| crystal | case | functional | remark | minimum eigenvalue of the total (electronic + ionic) dielectric tensor | intermediate principal value of the static permittivity tensor | static dielectric constant ε_s (largest principal component) |
|---|---|---|---|---|---|---|
| rutile TiO2 supercell (8 formula units) with 1 Be and 2 Sb substituting for Ti atoms | minimum-energy configuration among those tried, relaxed to σ = 0, SG P1, ideal rutile axes a ≤ b, one domain, 0 K, constant strain | DFT (PBEsol) | the same calculation in r2SCAN+rVV10 missed its lab check; the rutile cell is partly reconstructed; the cell is polar, so this may be a frozen ferroelectric's response; undoped rutile TiO2 comes out much too soft | 25.1 | 40.3 | 51.6 |
| TiO2 in the rutile structure with Nd on 1 of the Ti sites and F on 1 of the O sites in 8 formula units | minimum-energy configuration among those tried, relaxed to σ = 0, SG P1, ideal rutile axes a ≤ b, one domain, 0 K, constant strain | DFT-LDA | the same calculation in r2SCAN+rVV10 missed its lab check; the rutile cell is partly reconstructed; the cell is polar, so this may be a frozen ferroelectric's response; undoped rutile TiO2 comes out much too soft | 14.1 | 43.1 | 46.7 |